DFT results

Q: What does HSE06 with spin-orbit coupling give for GeSe2 (P21/c)?
A: The difference between the direct and fundamental band gaps (HSE06+SOC) is 0.46 eV and the Eg(HSE06) − Eg(HSE06+SOC) is 0.08 eV.

Task: estimate the HSE06 with spin-orbit coupling result for β-lead(II) fluoride.
Answer: difference between the direct and fundamental band gaps (HSE06+SOC) 0.13 eV and Eg(HSE06) − Eg(HSE06+SOC) 0.39 eV

Q: What does HSE06 with spin-orbit coupling give for TlI-type tin(II) sulfide?
A: The difference between the direct and fundamental band gaps (HSE06+SOC) is 0.36 eV and the Eg(HSE06) − Eg(HSE06+SOC) is 0.02 eV.

Q: What does HSE06 with spin-orbit coupling give for CuAsSe (Pnma)?
A: The difference between the direct and fundamental band gaps (HSE06+SOC) is 0.07 eV and the Eg(HSE06) − Eg(HSE06+SOC) is 0.06 eV.